crystal; symmetry; method; remark; E_f [eV atom⁻¹]
Cl6 In2 Rb1 Sc1; R3, No. 146; WC; doubtful: it includes the strain energy of another functional's geometry; -1.59